First-principles data

Q: What does DFT-HSE06 give for Al2S2Se in I4_1md?
A: The calculated least direct gap is 4.01 eV, the calculated band gap with spin-orbit coupling is 3.83 eV, the density is 2.65 g/cm³ and the energy above competing phases is 0 meV/atom.

Task: estimate the DFT-r2SCAN result for AlMgO4Sc in R3m.
Answer: lattice thermal conductivity in its best direction at 300 K by the Boltzmann equation in r2SCAN 26.08 W/(m K)

Q: What does r2SCAN+rVV10 give for B3LiS6Sr in Cc?
A: The net magnetic moment is 0.00 μB/atom.

Task: estimate the r2SCAN+rVV10 result for NaCl-type NPa.
Answer: ratio of the second-greatest to the greatest of the three principal plasma energies 1, share of sunlight that a flat surface absorbs 48 %, transmittance of daylight through a film 200 nm thick 0.00 %, plasmonic quality −ε1/ε2 at 555 nm 0.43, reflectance at 555 nm 51 % and contrast of the reflectance between polarisations at 555 nm 0 points